Simulation summary

| crystal | space group | method | result |
|---|---|---|---|
| KFe4(PO4)3 | P21/c | r2SCAN+U | distance to the next valence band of its spin 0.00 eV; distance to the valence top of the other spin 0.31 eV |
| rhombohedral Ni5Cr(PO4)6 | R3 | r2SCAN+U | distance to the next valence band of its spin 0.00 eV |